compound	space group	system	functional	remark	result
monoclinic CdMg3O6Zn2	Pm, No. 6	uniaxially strained by -2.4% along [010], zero transverse strain	HSE06@PBE	-	computed band gap Eg 2.79 eV
tetragonal Co7Fe	P4/mmm, No. 123	-	r2SCAN	-	net magnetization 1.91 μB per atom
rhombohedral AlGaO3	R-3c, No. 167	-	PBEsol	-	average electron effective mass 0.31 m0
hexagonal AlZn	P-6m2, No. 187	-	PBE	doubtful	⟨vF⟩ 14.47 10⁵ m/s
trigonal Cd2MgO4Zn	P3m1, No. 156	-	MACE-MPA-0 (machine-learned potential)	-	lowest zone-centre optic mode frequency (negative when imaginary) 37.59 cm⁻¹
monoclinic Bi6Se2Te7	C2/m, No. 12	-	r²SCAN+D3(BJ)	-	mean atomic volume 33.8 Å³ per atom
GaAl2P3	I-4m2	-	GFN1-xTB (tight binding)	-	K0 68 GPa
Hf2ZrTi2S10	-	sheet, +1% uniaxial strain in its plane, at right angles to a shortest lattice vector, other dimensions held	PBEsol	-	IP 6.10 eV